Calculated properties

Q: What does r²SCAN0 give for Ga$_{2}$In$_{2}$P$_{3}$Sb (Cmm2, orthorhombic) (remark: doubtful: it includes the strain energy of another functional's geometry)?
A: The enthalpy of mixing ΔH$_{mix}$ from the P$\bar{4}$3m end members In$_{4}$SbP$_{3}$ and Ga$_{4}$SbP$_{3}$ is 23.86 meV per atom.